First-principles data

TaW (space group Cmme), -1% biaxial strain in the (100) plane | EAM (force field) | ΔE vs. the undeformed cell 3.819 meV atom⁻¹ | average in-plane normal stress (+ tensile, − compressive) -3.628 GPa